| crystal | symmetry | functional | remark | RPBE adsorption energy difference ΔE_O − ΔE_OH [eV] |
|---|---|---|---|---|
| monoclinic Au5Sn2 | C2/c, monoclinic | RPBE | +1.14 eV and +0.76 eV on other faces | 0.96 |
| cubic NaNdPt4 | F-43m, cubic | RPBE | - | 0.68 |